| Compound | Space group | System | Method | Remark | Result | expt. |
|---|---|---|---|---|---|---|
| PbTi₂ZrS₆ | P4/mmm | - | PBEsol | - | density 5.012 g/cm³; mean distance to the nearest neighbour 2.511 Å; lattice constant a 4.412 Å; lattice constant c 9.984 Å; mean distance from the Zr site to its 12 nearest neighbours 2.932 Å | - |
| Pb2HfTiO6 | P4mm | +1.5% biaxial strain in the (100) plane, other dimensions held | r²SCANh | - | calculated band gap 3.48 eV | - |
| Lu₅Fe₂C₇ | Cmmm | - | PBE | - | formation energy -0.31 eV per atom | - |
| InPO₃ | R3m | uniaxial [112̄0] strain of +0.75% | rev-vdW-DF2 | - | energy relative to the unstrained cell 0.158 meV/atom; uniaxial stress, positive in tension 0.870 GPa | - |
| CaPbPt₃O₈ | R3m | - | LDA | - | formation energy -1.38 eV per atom | - |
| GeSiO₄ | C222₁ | uniaxial [001] strain of -1% | PBEsol | - | lowest optical phonon at the zone centre (negative if imaginary) 62.82 cm⁻¹; mean electronic relative permittivity 2.595; long-wavelength refractive index (mean over directions) 1.611 | - |
| Al3AsSb2 | I-4m2 | - | PBE0 | - | calculated smallest direct gap 2.268 eV | - |
| HfZr₃C₄ | Pm3̄m | biaxial ε∥ = -2.4%, (110) plane | PBE | - | calculated band gap 0.00 eV | - |
| SnGeSi₆ | Pm | - | r²SCAN | doubtful: it includes the strain energy of another functional's geometry | formation energy 0.08 eV per atom | - |
| PbRe₂O₆ | R3̄m | uniaxial [0001] strain of -1.2% | PBE | - | volume 13.4 Å³ per atom | - |
| CrVO4-type PVO4 | Cmcm | -2.25% biaxial strain in the (001) plane | r²SCAN | - | longest distance from O to its first shell of neighbours 1.551 Å; strain normal to the (001) plane 2.049 % | - |
| Mg₂STe | P3m1 | - | WC | - | calculated band gap 1.43 eV | - |
| Ti₅CN₄ | Immm | uniaxial [001] strain of -1.6% | PBE | - | volume 9.6 Å³ per atom | - |
| Ir₃Al | Pm3̄m | - | r²SCAN | - | volume 14.1 Å³ per atom | - |
| CdTe | - | - | PBEsol | - | density 5.819 g/cm³; mean distance to the nearest neighbour 2.812 Å; lattice constant a 6.495 Å; mean distance from the Te site to its 4 nearest neighbours 2.812 Å | density = 5.87 g/cm³ (cubic, 300 K), a = 6.477 Å (sphalerite, 298 K) |
| Ta2PbSiGe4 | P-42m | -2% biaxial strain in the (001) plane | PET-MAD-S 1.6 (machine-learned potential) | - | energy relative to the unstrained cell 3.278 meV/atom; mean in-plane stress, positive in tension -0.933 GPa | - |
| Fe₄CoPt₂Ni | Cm | -2.25% (001) biaxial strain, out-of-plane dimension fixed | PET-OMat-S (machine-learned potential) | - | energy relative to the unstrained cell 11.09 meV/atom; mean in-plane stress, positive in tension -3.550 GPa | - |
| MnSn₂ | I4/mcm | - | PBE | - | density of states within about 0.2 eV of the Fermi level 0.550 states/eV per atom; spin polarisation near the Fermi level -25.28 %; largest spin moment on one atom 2.348 μB | ordered moment = 2.3 μB (tetragonal, for Mn, neutron diffraction) |
| GeSi₂C₂ | R3m | - | LDA | - | formation energy 0.11 eV per atom | - |
| Ba₄CaO₅ | I4/mmm | biaxial ε∥ = +1.6%, (100) plane | PBE | - | hole mass (harmonic mean over directions) 1.121 m_e; energy relative to the unstrained cell 3.555 meV/atom; mean in-plane stress, positive in tension 1.784 GPa | - |
| BaSi2 | P6/mmm | - | PBE+D3 | - | density of states within about 0.2 eV of the Fermi level 0.529 states/eV per atom; mean Fermi velocity 5.620 10⁵ m/s | - |
| SnSi₄C₅ | P3m1 | - | HSE06@PBE | - | calculated smallest direct gap 3.540 eV | - |
| In₅S₅Cl | P2₁/m | biaxial ε∥ = +1.5%, (001) plane | PBE | doubtful: the k-points may have missed a band edge, or a crossing of bands | electron effective mass 0.52 electron masses | - |
| InAl2PAs2 | Cm | - | PBE0@PBE | - | calculated smallest direct gap 2.646 eV | - |
| Ga₇As₃PSb₃ | P1 | - | HSE06+D3(BJ) | - | calculated smallest direct gap 0.852 eV | - |
| GeSi2N4 | P21/m | - | PET-OMAD-S+D3(BJ) (machine-learned potential) | - | volume 10.9 Å³ per atom | - |
| AgBF4 | Cmcm | - | PBE | - | calculated band gap 3.13 eV | - |
| WS₂ | - | freestanding sheet, both in-plane lattice constants changed by +1% | PBEsol | - | lowest optical phonon at the zone centre (negative if imaginary) 292.5 cm⁻¹ | - |
| wurtzite GaP | - | uniaxial [11̄00] strain of +0.5% | WC | - | hole mass (harmonic mean over directions) 0.267 m_e | unstrained GaP (F-43m): hole mass = 0.67 m_e (300 K) |
| WMo₂ | P3̄m1 | uniaxial [0001] strain of +3% | PET-OMat-S (machine-learned potential) | - | lowest optical phonon at the zone centre (negative if imaginary) 179.0 cm⁻¹ | - |
| Ta3Mo2CrN6 | C2/m | -0.75% biaxial strain in the (001) plane | r²SCAN | - | density of states within about 0.4 eV of the Fermi level 0.348 states/eV per atom | - |
| CsKMgSe₂ | P4̄m2 | at the lattice parameters of CsKMgTe₂ | r²SCAN | - | electron effective mass 0.28 electron masses | - |